Computed values

(1 1 1)-oriented tetragonal Mg2SnSiN4 surface (space group I-42m) by DFT (r2SCAN) (remark: may be polar) -> surface energy σ 2.26 J m-2
(10-11)-oriented trigonal ReAu5Bi3Sb9 surface (space group P-3) by DFT (r2SCAN) -> surface energy σ 0.50 J m-2